{"compound": "amorphous SiO2 surface with 4.1 OH groups per nm²", "system": "band of the O-H stretch of hydrogen-bonded OH bonded to Si (the higher in wavenumber of 2 such; one mode per cell) at the reacting site after the step (O)2Hf(NEtMe)2* + H2O → (O)2Hf(NEtMe)(OH)* + HNEtMe (earlier: Hf(NEtMe)4 binds at O-H and loses NEtMe as HNEtMe, then the grafted group loses NEtMe as HNEtMe to another O-H), 1.5 nm² cell", "method": "DFT-PBEsol", "remark": "not checked against measurements; one small patch, and a learned potential made the glass; the product may have lower forms", "infrared intensity per cell for polarization perpendicular to the surface [km/mol]": 12}